Formula	Symmetry	Theory	Result
TaW₃(1 1 2) surface	No. 71	r²SCAN+rVV10	electron work function 4.87 eV
Ba4Nb14O23	Cmmm	r2SCAN	net magnetic moment μ 0.00 μ_B/atom
Ta3O2	Aem2	r²SCAN+rVV10	modulus of rigidity (G) 100 GPa; modulus of elasticity 258 GPa
La₂InO₂(1 0 3) surface	No. 139	r2SCAN	valence band maximum below the vacuum level 2.92 eV
Na3Tl4	R-3m	r2SCAN	ρ_calc 7.35 g/cm3; decomposition energy (negative if stable) -2 meV atom⁻¹; cohesive energy (E_coh) 1.81 eV/atom; density of states at the Fermi level 0.33 per eV per atom
Sc₃CuO(1 3 0) surface	No. 63	r2SCAN	electron work function 3.29 eV
LaAlGe₂	No. 164	r2SCAN	V/N 23.1 Å^3/atom
Hg2In2Te	R-3m	r²SCAN+rVV10	ρ_calc 8.98 g/cm3; decomposition energy (negative if stable) 19 meV atom⁻¹; cohesive energy (E_coh) 2.02 eV/atom; density of states at the Fermi level 0.29 per eV per atom